First-principles data

WRh (No. 51) (+2.4% biaxial strain in the (010) plane) was studied in HSE06 (remark: without LO-TO splitting), where its highest Γ-point phonon frequency equals 194 cm^-1.

Within r2SCAN, Ge4S3Te (No. 160) is found to have a minimum optical phonon frequency ω_min at the Γ point (imaginary modes negative) of 46.02 cm^-1.